Computed values

[ωB97M-V/C-PCM//B3LYP-D4] F⁻-mediated splitting of VO(OH)2-OVO(OH)2 (V2O5 model cluster) at its V–O bond under aqueous conditions, 3 further explicit waters, etchant at 1 mol/L, a path on which the metal first binds the new group (remark: this method missed its lab check; the change with temperature is unreliable; the metal has fewer neighbors than in many solids, so may react far more easily than its film; the metal may hold too few waters; ωB97M-V's barriers on metals are below measured ones; forms with a further bridge, which can be much lower, were left out): decadic logarithm of the Eyring–Polanyi rate per bond in s⁻¹ at 80 °C with etchant at 1 mol dm⁻³ = 6.9
[r2SCAN + T-matrix and Boltzmann transport] wurtzite GaN, sodium-for-gallium substitution, charge -2, no free-carrier scattering, 1e20 defects/cm³ (remark: this method missed its lab check on dopants that give free carriers; the defect's scattering is probably a little low): mode-averaged phonon-defect scattering rate at 1 THz with only the interatomic force constants (IFCs) perturbed = 0.12 ns⁻¹, mode-averaged phonon-defect scattering rate at 1.5 THz with only the interatomic force constants (IFCs) perturbed = 0.65 ns⁻¹, mode-averaged phonon-defect scattering rate at 2 THz with only the interatomic force constants (IFCs) perturbed = 2.4 ns⁻¹, mode-averaged phonon-defect scattering rate at 3 THz with only the interatomic force constants (IFCs) perturbed = 48 ns⁻¹, mode-averaged phonon-defect scattering rate at 4 THz with only the interatomic force constants (IFCs) perturbed = 88 ns⁻¹, mode-averaged phonon-defect scattering rate at 6 THz with only the interatomic force constants (IFCs) perturbed = 60 ns⁻¹
[r2SCAN-D4//ωB97X-D3(BJ)] the gas-phase dissociative ionization e⁻ + SiCl2(NMe2) → SiCl(NMe2) + Cl⁺ + 2 e⁻ (remark: not checked against measurements): Eth (thermochemical, 0 K) = 15.98 eV
[HSE06 on r2SCAN geometries] non-crystalline In–Ga–Zn oxide with [In]:[Ga]:[Zn] = 2:1:1, Zn atom (bonded to 4 O at 1.89 to 2.20 Å), defect-free, quenched sample 4 (remark: such values missed their lab check; a learned potential made the glass): zinc-67 quadrupolar coupling C_Q = 28.6 MHz
[r2SCAN+rVV10] hydroxylated α-Al2O3(0001), with 15.3 bridging OH per nm², reaction O-AlMe2* → O-Al(CH2)* + CH4 (hydrogen transfer between ligands; following O-H* + AlMe3 → O-AlMe2* + CH4; the grafted Al is bonded to one O and one OH of the surface), 1.37 nm² cell: ΔE_ZPE of activation = -0.14 eV, change in zero-point energy on reaction to the separated products = -0.09 eV
[ωB97M-V//ωB97X-D3(BJ)] gas-phase ion-pair formation e⁻ + Te(SiMe3)Cl → TeCl⁻ + SiMe3⁺ + e⁻ (remark: not checked against measurements): Eth (thermochemical, 0 K) = 6.65 eV
[LAK on r2SCAN geometries] amorphous In-Ga-Zn oxide (In:Ga:Zn = 10:1:1), In atom (bonded to 6 O; 3.63 Å from the defect) at an O vacancy (charge 0; the missing O was bonded to 3 In; nearest metals In at 1.8 Å, In at 1.8 Å, In at 3.0 Å, In at 3.2 Å and In at 3.5 Å) (remark: such values missed their lab check, which had only other elements; a learned potential made the glass): ¹¹⁵In nuclear quadrupole coupling constant (C_Q) = 116 MHz
[ωB97X-D3(BJ)] gas-phase abstraction Cu(acac)2 + H → Cu(CH3C(O)CHC(CH2)O)(acac) + H2, acac: acetylacetonate: ΔSr(T = 298 K, P = 1 bar) = 27.7 J/(mol K), zero-point vibrational energy contribution to the heat of reaction = -8.4 kJ mol⁻¹
[PBEsol on r2SCAN geometries] p(2×2) asymmetric-dimer model of clean Si(100), one impact of a neutral 12 eV H atom, incident along the normal, aimed at a point 0.1 Å from the middle of the widest gap between the top atoms, on a line that passes 2.00 Å from Si 1.4 Å below the top and 0.10 Å from Si 2.7 Å below the top, slab at 0 K, at the moment of the greatest force on the projectile (remark: not checked against measurements; one trajectory, not a mean): potential energy relative to the slab at rest and the projectile at infinity = 11.02 eV
[HISS + transition-state theory with a kT/h prefactor] regular Si-Si bond near the Si4O5N2/Si(001) interface, 1.0 Å into the Si from interface 1, total charge 0, reaction: Si-Si + HF → Si-F + H-Si (remark: one path at one site in one model; not checked against measurements): log10 kf (kf in s⁻¹, ZPE-corrected) at 125 °C = -5.1, log10 kf (kf in s⁻¹, ZPE-corrected) at 400 °C = 2.5, log10(k_rev/s⁻¹) with zero-point energy correction at 125 °C = -13.0, log10(k_rev/s⁻¹) with zero-point energy correction at 400 °C = -2.2
[r2SCAN on r2SCAN+rVV10 geometries] SiO2(101) (α-cristobalite, single SiOH: 4.9 nm⁻²), C atom (in C4H12NOSi; bonded to 3 H and C; one of 2 alike) of the adsorbed product of the step O-SiH2(NEt2)* + N2O → O-SiH(NEt2)(OH)* + N2 (earlier: SiH2(NEt2)2 binds at O-H and loses NEt2 as HNEt2), coverage 0.61 per nm² (remark: the product may have lower forms): Bader effective charge of carbon in the ground state = 0.02 e, final-state partial charge on C from Bader analysis, including the charge of the core hole = -1.09 e, Bader electron gain ΔN of the adsorbate in response to core ionization (overestimates the transferred charge) = 0.06
[LAK on r2SCAN geometries] non-crystalline In–Ga–Zn oxide with [In]:[Ga]:[Zn] = 1:1:4, O atom (bonded to 1 Ga and 3 Zn; 3.97 Å from the defect) at an O vacancy holding one H (charge +1; as H on metal; the missing O was bonded to 4 Zn; nearest metals Zn at 1.9 Å, Zn at 2.1 Å, Zn at 2.4 Å, Zn at 2.8 Å and Zn at 2.9 Å) (remark: such values missed their lab check; a learned potential made the glass): ¹⁷O quadrupolar coupling constant C_Q = -1.26 MHz